ordered Nb4Se0.5S0.5 [P4/nmm, #129] was studied in r2SCAN+rVV10, where its net magnetic moment μ equals 0.00 Bohr magnetons per atom.
LiYbO2 [I41/amd, #141] was studied in DFT-r2SCAN (remark: the magnetic order is undecided), where its net magnetic moment μ equals 0.25 Bohr magnetons per atom.
Tl4Cu3F12 [R-3, #148] was studied in DFT-r2SCAN (remark: the magnetic order is undecided), where its net magnetic moment μ equals 0.00 Bohr magnetons per atom.
Within DFT-r2SCAN, NaPO3 [C2/c, #15] is found to have a net magnetic moment μ of 0.00 Bohr magnetons per atom.
Within DFT-PBE, double perovskite Sr2LuTaO6 is found to have a net magnetic moment μ of 0.00 Bohr magnetons per atom.
MnNiBe2P [P4/nmm, #129] was studied in r2SCAN+rVV10, where its net magnetic moment μ equals 0.00 Bohr magnetons per atom.
MnF3 [C2221, #20] was studied in r2SCAN+U, where its net magnetic moment μ equals 1.00 Bohr magnetons per atom.
RhPSe [P213, #198] was studied in r2SCAN+rVV10, where its net magnetic moment μ equals 0.00 Bohr magnetons per atom.
Sr2ZrTiO6 [I4/m, #87] was studied in r2SCANh, where its net magnetic moment μ equals 0.00 Bohr magnetons per atom.
Ti4B2O3 [P-3m1, #164] was studied in DFT-PBE, where its net magnetic moment μ equals 0.00 Bohr magnetons per atom.
Within DFT-r2SCAN, ScNi2B2 [Cmmm, #65] is found to have a net magnetic moment μ of 0.00 Bohr magnetons per atom.
Cr2TeSeI [Pnma, #62] was studied in DFT-r2SCAN (remark: the magnetic order is undecided), where its net magnetic moment μ equals 1.40 Bohr magnetons per atom.
Within r2SCAN+rVV10, Cs2BaCl4 [I-42d, #122] is found to have a net magnetic moment μ of 0.00 Bohr magnetons per atom.
K2Te7 [R-3, #148] was studied in r2SCAN+rVV10, where its net magnetic moment μ equals 0.00 Bohr magnetons per atom.
Within DFT-PBEsol, Tb2Mg7Ru [P4/mmm, #123] (remark: 4f moments left out) is found to have a net magnetic moment μ of 0.00 Bohr magnetons per atom.
Within r2SCAN+rVV10, K2Ca(OH)2Se·6H2O [P4mm] is found to have a net magnetic moment μ of 0.00 Bohr magnetons per atom.
Within HSEsol, Na4TiSe4 [P-421c, #114] is found to have a net magnetic moment μ of 0.00 Bohr magnetons per atom.
Cs2TcI6 [Fm-3m] was studied in r2SCAN+rVV10, where its net magnetic moment μ equals 0.00 Bohr magnetons per atom.
AcIrS [P213, #198] was studied in DFT-r2SCAN, where its net magnetic moment μ equals 0.00 Bohr magnetons per atom.
Within DFT-r2SCAN, GdRuZn2 [Fm-3m, #225] is found to have a net magnetic moment μ of 2.00 Bohr magnetons per atom.
zircon-type TiSiO4 was studied in r2SCAN+U, where its net magnetic moment μ equals 0.00 Bohr magnetons per atom.
KNa2CrF6 [Fm-3m, #225] was studied in r2SCAN+U, where its net magnetic moment μ equals 0.30 Bohr magnetons per atom.
Gd2Mo2C3 [C2/m, #12] was studied in DFT-r2SCAN, where its net magnetic moment μ equals 0.00 Bohr magnetons per atom.
Within DFT-r2SCAN, BaPtSe3 [P63/mmc, #194] is found to have a net magnetic moment μ of 0.00 Bohr magnetons per atom.